Calculated properties

| Compound | Symmetry | Case | Method | Remark | Hole mass (harmonic mean over directions) [m_e] |
|---|---|---|---|---|---|
| orthorhombic SnGeSi2O8 | Imm2 | at 5 GPa | DFT-PBEsol | - | 1.292 |
| rhombohedral ScIn3O6 | R3 | -0.8% biaxial strain in the (0001) plane | DFT-PBEsol | doubtful | 2.034 |